At the PBEsol ΔSCF on r²SCAN+rVV10 geometries level, an O atom (bonded to Ru, and to Hf of the surface) of intact adsorbed RuO4 on (001) facet of monoclinic-phase HfO₂, fluorinated to 7.6 bridging F per nm² (surface concentration Γ = 0.95 nm⁻²) (remark: not checked against measurements; one of several forms of this termination; the surface is metastable, as it has a lower form; less sure, as electrons probably drifted into a level that the hole pulls down) shows an O 1s binding energy shift relative to O bonded to Ru in gas-phase RuO₄ of -1.10 eV.

At the HSE06 hybrid DFT level, a germanium-for-phosphorus substitution (GeP) in InP (indium phosphide) (charge 0, spin 1/2, about C1 symmetry, nucleus: P with 4 In at 2.55 to 2.58 Å, 4.13 Å from the atom with the most spin) (remark: sensitive to the k-mesh; the isotropic part lacks core polarization) shows an A_iso(³¹P) of 19.8 MHz and a ³¹P dipolar HFC A_dip (A∥ = A_iso + 2A_dip) of 15.7 MHz.

At the PBEsol with a finer k-mesh on r²SCAN+rVV10 geometries level, the short-circuited W(110)/Pca2_1-Hf₀.₅Zr₀.₅O₂(001)/W(110) heterostructure (8 cation planes thick, ordered alloy, bcc W strained to fit the film, abrupt single-domain model, polarization counted from cubic fluorite, with Pt in place of the metal of the electrode's first plane at its top interface, at the bottom electrode) (remark: the same calculation in r2SCAN+rVV10 missed its lab check; an electrode reconstructed; includes any change in the interface's bonding) shows an electron barrier change ΔΦ_n upon polarization switching (away from the electrode minus toward it) of -0.30 eV.

According to HSE06 + one-dimensional multiphonon theory, a phosphorus-for-nitrogen substitution paired with a hydrogen interstitial (P_N–Hᵢ) in GaN (gallium nitride) (spin magnetic moments of 1 and 0 μB in charge states 0 and -1, respectively, metastable in charge state -1) (remark: one charge is never the lowest (negative U); other routes probably dominate; depends on where the coupling is taken; such values missed their lab check badly, and real capture can be far faster) has a direct multiphonon-emission cross section for valence-band hole capture at 300 K, q = -1 of 1.8e-20 cm², a direct multiphonon-emission cross section for valence-band hole capture at 150 K, q = -1 of 1.5e-20 cm², a direct multiphonon-emission cross section for valence-band hole capture at 450 K, q = -1 of 4.5e-20 cm², a hole capture coefficient C_p at 300 K by direct multiphonon capture, initial charge state -1 of 1.8e-13 cm³/s and an activation energy of the hole capture cross section near 300 K for charge state -1 of 0.04 eV.

According to r²SCAN+rVV10 on r²SCAN geometries, the recoil ejection of SiF2 from the surface of amorphous SiO₂ bearing OH, reconstructed and then loaded with 2.8 HF per square nanometre (SiF₂ launched as a whole along the outward normal, its Si having 2 bonds to surface O and lying 3.09 Å below the outermost atom, 1.45 nm² surface cell, T = 0 K) (remark: not checked against measurements; a learned potential made the glass) has an energy to remove a neutral SiF₂ fragment to infinity without any relaxation of 10.65 eV.

According to r²SCAN ΔSCF on r²SCAN+rVV10 geometries, a C atom (bonded to H and 2 C) of intact adsorbed pyrrole on clean (101)-oriented anatase-type TiO₂ surface (surface concentration Γ = 0.86 nm⁻²) (remark: not checked against measurements) has a core-level C 1s binding-energy shift (relative to C bonded to H and 2 C in gaseous pyrrole) of -0.41 eV, an initial-state part of the C 1s shift (relative to C bonded to H and 2 C in gaseous pyrrole) of 0.90 eV and a final-state (screening) part of the C 1s shift (relative to C bonded to H and 2 C in gaseous pyrrole) of -1.31 eV.

According to r²SCAN ΔSCF, an N atom (bonded to 5 Ti at 2.06 to 2.15 Å; 3.1 Å from the defect's centre; in the electrode's outer plane) at N on O's site (2.0 Å into the amorphous ZrO2 from the electrode's outer plane) in a stack of amorphous ZrO2 between TiN(001) electrodes with 5.2 more O per nm² (remark: atoms' shifts narrowly missed their lab check; one small model of the interface) has a XPS binding-energy shift of N 1s from the same atom's defect-free value of -0.12 eV.

At the r2SCAN meta-GGA level, an extra Br atom in amorphous Ti37Al27C36 (in one cell, at the highest saddle of the easiest endless path, with nearby atoms Al 2.44, Al 2.53, Ti 2.55, Ti 2.56, Ti 2.86, Ti 3.25 Å away, without zero-point energy) (remark: not checked against measurements; a site's energy may be too low, if the glass itself settled; a most stable site has a host atom moved to another place, and a lower one may have been missed; the chain of hops may not join up in DFT; for H in metallic glasses such barriers are mostly above the measured ones; a learned potential made the glass) shows an activation energy for diffusion of 2.60 eV.